{"formula": "InNi4Pt", "sg": "P-6m2, No. 187", "xc": "MACE-MPA-0 (machine-learned potential)", "E_f [eV atom⁻¹]": 0.02}
{"formula": "Na2CdMnCl6", "sg": "R3", "xc": "rMS-RPBEl", "remark": "doubtful", "reciprocal of the direction-averaged inverse hole effective mass [m_e]": 1.556}